Computed values

Within RPBE, N$_3$Nb$_5$V [Cm, no. 8] (-0.75% (001) biaxial strain) is found to have a mean density of states in a window of roughly ±0.2 eV centred on E$_F$ of 0.442 states/eV per atom.
Within GFN1-xTB (tight binding), C$_3$GeSi$_3$Sn [P3m1, no. 156] (+1.5% (10-10) biaxial strain) is found to have a mean density of states in a window of roughly ±0.2 eV centred on E$_F$ of 0.133 states/eV per atom, a strain energy of 5.744 meV per atom and an average in-plane stress (tensile positive) of 4.358 GPa.
Within GGA-PBE, Sc$_2$SeTe$_2$ [P-6m2, no. 187] (remark: doubtful) is found to have a mean density of states in a window of roughly ±0.2 eV centred on E$_F$ of 0.060 states/eV per atom.
Fe$_2$Ni$_3$Pt$_3$ [P4mm, no. 99] was studied in GGA-PBEsol, where its mean density of states in a window of roughly ±0.2 eV centred on E$_F$ equals 0.919 states/eV per atom, its DOS spin polarization near E$_F$ equals -55.71 % and its maximum local spin moment equals 3.026 μB.